Computed values

When butanal adsorbed on Si0.5Ge0.5(100)-(2×1), with one H on each dimer atom (coverage 0.82 per nm², intact) is calculated with rev-vdW-DF2//r2SCAN+rVV10 (remark: not checked against measurements; one random arrangement of the alloy; at best metastable, as a reacted form is lower in r2SCAN+rVV10), the adsorption energy (negative if bound) is -0.33 eV.

When adsorbed ZrCl4 on fluorinated bixbyite-phase In2O3(111) with a bridging F density of 3.4 nm⁻² (molecular adsorbate, areal density 0.56 nm⁻²) is calculated with ωB97M-V//r2SCAN+rVV10 (remark: not checked against measurements; a bond of the surface opens), the adsorption energy (negative if bound) is -2.87 eV.

When SiCl4 on dried a-SiO2, free OH density 1.4 × 10¹⁴ cm⁻², with strained, exposed Si (molecular adsorbate, areal density 0.69 nm⁻²) is calculated with CCSD(T)-corrected RPA+rSE//r2SCAN+rVV10 (remark: not checked against measurements; the cluster correction is less sure than usual; one small patch, and a learned potential made the glass; the surface is metastable, as it has a lower form; at best metastable, as a reacted form is lower in r2SCAN+rVV10), the adsorption energy (negative if bound) is -0.47 eV.

We ran r2SCAN+rVV10//rev-vdW-DF2 on CO2 adsorbed on the CO-precovered Si-terminated CoSi2(111) surface (3.6 CO/nm²) (slab cell with a surface area of 1.12 nm²) (remark: the same calculation in rev-vdW-DF2 missed its lab check on clean surfaces) and found that its adsorption energy (negative if bound) is -1.17 eV and its change in adsorption energy from the clean surface (positive if weaker) is -0.26 eV.

When NO adsorbed on a free monolayer of MoS2, with one top S in 16 missing (coverage 0.72 per nm², intact) is calculated with rev-vdW-DF2//r2SCAN+rVV10 (remark: not checked against measurements), the adsorption energy (negative if bound) is -2.64 eV.

We ran rev-vdW-DF2//r2SCAN+rVV10 on SiH3(NMe2) adsorbed on hydroxylated bixbyite Y2O3(111), with 3.1 bridging OH per nm² (molecular adsorbate, areal density 0.52 nm⁻²) (remark: not checked against measurements) and found that its adsorption energy (negative if bound) is -1.20 eV.

We ran r2SCAN+rVV10//rev-vdW-DF2 on W(CO)6 adsorbed on the Si-terminated (112) surface of tetragonal WSi2 (remark: the same calculation in rev-vdW-DF2 missed its lab check) and found that its adsorption energy (negative if bound) is -0.94 eV and its formation energy (against W(s), CH4(g), H2O(g) and H2(g)) is 12.40 eV.

We ran r2SCAN+rVV10 on AlMe2Cl adsorbed on bare Ge(100), with buckled dimers (p(2×2)) (molecular adsorbate, areal density 0.78 nm⁻²) (remark: this method missed its lab check; counts from the monomer, though the vapour can be largely dimers; at best metastable, as a reacted form is lower in r2SCAN+rVV10) and found that its adsorption energy (negative if bound) is -1.53 eV.